When the aqueous cleavage of the Si-O bond of Si(NH2)3-OSiH3 (a cluster model of silicon oxynitride) by HO2⁻ (keeping its O-O bond) (3 extra explicit H2O, [etchant] = 1 M, associative alternative to the lowest pathway found) is calculated with PBE0-D3(BJ)/SMD//B3LYP-D4 (remark: this method missed its lab check), the maximum Gibbs energy rise from the reactants or any minimum to a later transition state at 25 °C is 53.0 kJ mol⁻¹.